DFT results

r²SCAN predicts that Mg substituting for C in 4H-silicon carbide [P63mc] (on the 2a site with 4 Si neighbours at a mean 1.89 Å) has a nearest-neighbour Mg–C distance, charge state 0 of 2.09 Å and a magnitude of the Mg displacement from its lattice site for defect charge 0 of 1.36 Å.